Computed values

crystal & space group & case & theory & remark & result \\
\hline
cubic perovskite SrTiO3 & - & indium replacing strontium, μ_i = μ_i(pure element) for every species & HSE & not checked against measurements & midgap formation energy 4.40 eV; defect charge state q (E_F at midgap) 1 e; energy of formation for net charge +1 with the electron chemical potential at the VBM 2.73 eV; energy of formation for net charge -1 with the electron chemical potential at the VBM 8.49 eV \\
ZrO2:(Gd,F) in the polar Pca2₁ phase, 3.12% cation-site Gd and 1.56% anion-site F & - & fully relaxed, single Zr31GdO63F SQS & r2SCAN+rVV10 & - & cell volume divided by the number of cation sites 34.15 Å^3; mean displacement of the anions along the polar axis from the cubic fluorite positions 0.287 Å \\
otherwise H-covered Si(001)-2×1 & - & reaction GeH4(g) → GeH3* + H* (dissociative adsorption) at the two atoms of one dimer (bare Si and bare Si), 2.36 nm² cell & transition-state theory on HSE06-D3(BJ)//r2SCAN+rVV10 & r2SCAN+rVV10 missed its lab check on barriers & log10(k/s⁻¹) from the adsorbed state at 800 °C 10.8; log10(k/s⁻¹) from the adsorbed state at 1000 °C 11.0 \\
elementary step SiF2I* → SiF2* + I* on the Ni-terminated (100) surface of δ-Ni2Si (axes b < a < c) & - & - & RPBE//rev-vdW-DF2 & not checked against measurements; a bond is so stretched that an adsorbate may be little more than its pieces & reaction energy relative to isolated adsorbed species, without coadsorbate interactions -0.15 eV \\
Si-substituted rutile TiO2 (1 Si_Ti per 8-f.u. cell) & - & unstressed C2/m structure & DD-PBE0 on r2SCAN+rVV10 geometries & not checked against measurements & calculated electronic band gap 3.1 eV \\
MoSi2(10-11) surface reaction MoCl4* → MoCl3* + Cl* (hexagonal crystal structure, Si-terminated slab) & - & - & r2SCAN+rVV10//rev-vdW-DF2 & this method puts whole depositions too far uphill; the surface itself rearranges & reaction energy relative to isolated adsorbed species, without coadsorbate interactions -1.05 eV \\
MgO (100) surface, no adsorbates & - & reaction Mg(acac)* + Hacac(g) → Mg(acac)2* + H* (on O) at a top Mg atom (originally bonded to 5 O), 1.41 nm² surface cell & RPBE//r2SCAN+rVV10 & not checked against measurements; a state may be metastable; crowded by its periodic images & reaction energy for uptake of the ligand -0.01 eV \\
wurtzite ZnO alloyed with Mg at 50% of the cation sites & - & film orientation (0001), -1% biaxial strain, single quasi-random Zn24Mg24O48 supercell, mono-domain & GGA-PBEsol & the same calculation in r2SCAN+rVV10 missed its lab check & out-of-plane d33,f of a substrate-clamped film 6.63 pm/V \\
L12 Pt3Ag & - & Fuchs–Sondheimer p = 0, no grain-boundary scattering, averaged over orientations & r2SCAN + spin-orbit coupling + a Boltzmann size-effect model & not checked against measurements; its bulk resistivity comes from a calculation that missed its lab check & ρ_film (5 nm, 295 K) 21.8 μΩ-cm; ρ_film (10 nm, 295 K) 17.8 μΩ-cm; ρ_film (20 nm, 295 K) 15.6 μΩ-cm; ρ_film (50 nm, 295 K) 14.4 μΩ-cm \\
monoclinic ZrO2 & P21/c & F on O's site, on the 4e site with 3 Zr + 1 O neighbours at a mean 2.21 Å & r2SCAN with HSE06 band edges + a polaron self-interaction correction & the host's gap may be too narrow; this method missed its lab check & donor level (+/0) above E_v 4.80 eV; donor level (+/0) below E_c 0.40 eV \\
the reaction Ti(cyclo[CCHCHCHCH])* → Ti* + cyclo[CCHCHCHCH]* on Si-terminated C54-TiSi2(111) & - & - & harmonic transition-state theory on rev-vdW-DF2 & this method missed its lab check on barriers; the surface itself rearranges & log10 k_b (s⁻¹ per site, unit coverages) at 300 °C 6.2 \\
β-Si3N4 & No. 176 & antimony replacing nitrogen, charge 0, on the N site with 3 Si at 1.73 to 1.74 Å, atom: Sb with 4 Si at 2.34 to 2.91 Å and 4 N at 2.83 to 2.88 Å, part of the defect & HSE06 ΔSCF on r2SCAN geometries & such values missed their lab check, which had only other elements & Sb 3d binding energy minus that of antimony substituting for silicon in charge state +1 -4.47 eV \\
ZnInGaO4 & R3m & Ti on In's site, ordered model, charge +1, no free-carrier scattering, 1e20 defects/cm³ & HSE06 (partly with r2SCAN force constants) + T-matrix and Boltzmann transport & the same calculation in r2SCAN missed its lab check on dopants that give free carriers; the change in the bonds probably reaches beyond the atoms calculated; the real, disordered material conducts heat much less well & mean phonon-defect scattering rate τ⁻¹ at 0.5 THz from the mass perturbation V_M alone 0.0048 ns⁻¹; mean phonon-defect scattering rate τ⁻¹ at 1 THz from the mass perturbation V_M alone 0.072 ns⁻¹; mean phonon-defect scattering rate τ⁻¹ at 1.5 THz from the mass perturbation V_M alone 0.38 ns⁻¹; mean phonon-defect scattering rate τ⁻¹ at 2 THz from the mass perturbation V_M alone 0.96 ns⁻¹; mean phonon-defect scattering rate τ⁻¹ at 3 THz from the mass perturbation V_M alone 11 ns⁻¹; mean phonon-defect scattering rate τ⁻¹ at 4 THz from the mass perturbation V_M alone 16 ns⁻¹ \\
shorted thin-film capacitor of wurtzite-structured Al0.67Sc0.33N(0001) with Ti-terminated TiN(111) as top and bottom electrodes & - & 8 cation planes thick, ordered alloy with zigzag chains of the rarer cation, at +1% biaxial strain, rock-salt TiN strained to fit the film, abrupt single-domain model & RPBE on r2SCAN+rVV10 geometries & not checked against measurements & electric field in the film perpendicular to the interfaces (positive in the polarisation direction) 5.6 MV/cm \\
clean (0001) facet of Ru & - & reaction Hf(NMe2)4 → C8H23HfN4* + H* (by C-H scission; Hf(NMe2)4 = tetrakis(dimethylamido)hafnium) at a full inhibitor layer of 1,2,4-triazole (bound by triazole → C2H3N3*; 3.8 per nm²), 1.57 nm² supercell & r2SCAN+rVV10 & - & d(C–H) of the reacting pair at the TS 1.59 Å; d(H–Ru) of the reacting pair at the TS 1.81 Å; d(C–Ru) of the reacting pair at the TS 2.61 Å \\
θ-CuGa2 & - & - & PBEsol + Boltzmann transport & the same calculation in r2SCAN missed its lab check & a-axis phonon-limited resistivity at 295 K 6.29 μΩ-cm; phonon-limited electrical resistivity along c at 295 K 8.50 μΩ-cm; direction-averaged phonon-limited resistivity at 295 K 6.89 μΩ-cm \\
gas-phase reaction HCl + Si(OH)(OSiH3)3 → H2O + SiCl(OSiH3)3 & - & second reactant: a molecular model of a lone silanol; surface modeled: silica & transition-state theory with Eckart tunneling on r2SCAN-D4//ωB97X-D3(BJ) & not checked against measurements & log10 of the high-pressure-limit rate constant (cm³ molecule⁻¹ s⁻¹) at 100 °C -26.5; log10 of the high-pressure-limit rate constant (cm³ molecule⁻¹ s⁻¹) at 200 °C -24.0; log10 of the high-pressure-limit rate constant (cm³ molecule⁻¹ s⁻¹) at 300 °C -22.3; log10 of the high-pressure-limit rate constant (cm³ molecule⁻¹ s⁻¹) at 400 °C -21.1 \\
gas-phase dissociation SiEt2Cl⁺ → SiEtCl + C2H5⁺ & - & - & ωB97M-V//ωB97X-D3(BJ) & not checked against measurements & dissociation energy at 0 K 3.71 eV \\
Au2TiAl & No. 225 & - & RPBE + Boltzmann transport with electron-phonon scattering & the same calculation in r2SCAN missed its lab check; the lattice has imaginary phonons at 295 K in one or more functionals & resistivity due to electron-phonon scattering at 295 K 51.4 μΩ-cm; electron mean free path at 295 K, ρλ/ρ_ph 2.57 nm \\
Mo(110), with half a layer of O in threefold hollows (2×1) & - & surface O atom (bonded to 3 Mo, and to Si of the adsorbate; 0.3 Å above the adsorbate-free surface's top heavy atom) beside reacted SiF4 (split into F3Si (on O) and F (on Mo)), coverage 0.89 per nm² & r2SCAN+rVV10 & other products may be lower & smallest bond length d(O–Mo) 2.13 Å; longest O-Mo bond distance 2.29 Å; r(O_surf–Si_ads) 1.63 Å \\
silicon substituted for nickel at the (110) twin boundary in MnP-structured NiSi & - & on an Ni site 2.9 Å from the boundary plane, one antisite atom per 0.68 nm² & r²SCAN & not checked against measurements & segregation energy relative to a substitutional site in bulk NiSi (negative = favorable segregation) -0.29 eV \\
dissociative attachment process e + SeO2 → O⁻ + SeO in the gas phase & - & - & ωB97M-V//ωB97X-D3(BJ) & not checked against measurements & thermodynamic threshold energy at 0 K 2.50 eV \\
uncovered (111) face of rhodium & - & Zr atom (bonded to 4 N, and to 3 Rh of the surface) of intact adsorbed Zr(NMe2)4, surface coverage 1.01 nm⁻² & PBEsol ΔSCF on r2SCAN+rVV10 geometries & not checked against measurements; less sure for a transition metal in a compound & core-level Zr 3d5/2 binding-energy shift (relative to Zr bonded to 4 N in gaseous Zr(NMe2)4, after adding the adsorbate-free surface's work function) 0.11 eV \\
reaction 3 RhCl(PF3)2(g) + 11/2 SiH3N(CH3)2(g) → Rh3Si4(s) + 6 PF3(g) + 11/2 CH3NCH2(g) + 3/2 SiCl2(g) + 11 H2(g) & - & - & CCSD(T) with measured sublimation enthalpies and rev-vdW-DF2's formation energy of the solid & - & reaction enthalpy at 298 K 0.55 eV \\
bixbyite In2O3 & - & interstitial iron atom, most stable configuration on the diffusion path & r²SCAN & the supercell may bias an open shell's anisotropy; not checked against measurements & algebraically smallest eigenvalue of P_ij, the elastic dipole tensor, in the +3 charge state with E_F at the valence-band edge (positive if the crystal expands) 10.0 eV; P_2 (principal elastic dipole components ordered P_1 ≤ P_2 ≤ P_3, positive = expansive), q = +3, E_F = E_VBM 10.0 eV; most positive principal value of the elastic dipole tensor for charge state +3, Fermi level pinned at the VBM (positive for an expansive defect) 17.2 eV \\
gaseous GeMeCl & - & name: chloro(methyl)germanium & ωB97M-V//ωB97X-D3(BJ) & - & change in cation energy upon geometry optimization from the neutral structure -0.34 eV; negative-ion energy change on relaxing from the neutral's geometry -0.18 eV \\
amorphous In-Ga-Zn oxide (In:Ga:Zn = 1:3:2) & - & Ga atom (neighbours O at 1.81, 1.84, 1.85 and 1.87 Å; nearest metal Zn at 2.99 Å), defect-free, quenched sample 4 & HSE06 ΔSCF on r2SCAN geometries & not checked against measurements; a learned potential made the glass & ΔBE(Ga 2p) relative to the Ga mean in the defect-free film -0.56 eV \\
dried amorphous SiO2, with strained, exposed Si and 1.4 free OH per nm² & - & Si atom (bonded to 3 H and N; one of 3 alike) of intact adsorbed trisilylamine, coverage 0.69 per nm² & HSE06 ΔSCF on r2SCAN+rVV10 geometries & not checked against measurements; one small patch, and a learned potential made the glass; the surface is metastable, as it has a lower form; at best metastable, as a reacted form is lower & Si 2p3/2 core-level shift (CLS) referenced to Si coordinated by 3 H and N in gas-phase SiH3(NSi2H6) 0.68 eV \\
NH2OH + Si(OH)3(SiH3) → Si(OH)3(ONH2) + SiH4 (in water) & - & 1 M undissociated species in pure water, implicit solvent only & LC-ωPBE-D3(BJ)/SMD//B3LYP-D4 & checked against only a few measurements & G(products) − G(reactants) at 25 °C -100.2 kJ mol⁻¹ \\
wurtzite AlN with Y replacing Al at the 180° domain wall on (10-10) & - & inversion domain boundary of zigzag IDB* type, charge state 0, wall area per defect 185 Å², wall advancing as a flat plane & HSE06 on r2SCAN+rVV10 geometries & not checked against measurements & domain-wall step barrier through the defect, easier direction 5.866 eV; energy barrier for the domain wall to step through the defect in the harder direction 6.047 eV; overall energy barrier for the domain wall to pass the defect, easier direction 6.043 eV; E_a for domain-wall motion past the defect (overall, hard direction) 6.047 eV; E_b of the pristine domain wall (same wall area) 5.947 eV \\
NH2 adsorbed on Ir(111) precovered with 1.9 (MeCp) per nm² & - & 1.61 nm² cell & RPBE//rev-vdW-DF2 & the same calculation in rev-vdW-DF2 missed its lab check on clean surfaces & formation energy ΔE_f with respect to gaseous NH3 and H2 0.44 eV \\
the aqueous oxidation of the Si-Sn bond of SiF3-SnH3 (a cluster model of SiGeSn) by H2O2 & - & 3 further explicit waters, etchant at 1 mol/L, multistep oxidation & r2SCAN-D4/SMD//B3LYP-D4 & this method missed its lab check; the change with temperature is unreliable & log10 of the per-bond transition state theory rate in s⁻¹ at 80 °C in 1 M etchant 2.7 \\